Compound & Space group & Functional & Result \\
\hline
Y₄CoGa₁₂ & Im3̄m, cubic & r2SCAN & occupation n_4p per Ga atom 2.0; gallium 4p band centre (filled states only, Fermi level at zero) -3.27 eV \\
HfTiNi2Ge4 & P4mm & r2SCAN & occupation n_5d per Hf atom 3.2; hafnium 5d band centre (filled states only, Fermi level at zero) -2.85 eV; occupation n_3d per Ti atom 3.0; titanium 3d band centre (filled states only, Fermi level at zero) -1.94 eV; occupation n_3d per Ni atom 8.8; nickel 3d band centre (filled states only, Fermi level at zero) -2.44 eV \\